First-principles data

SSe3Sn2 in #156, cell parameters taken from W2SSe3; LDA (VWN); mean density of states in a window of roughly ±0.2 eV centred on EF: 0.528 states/eV per atom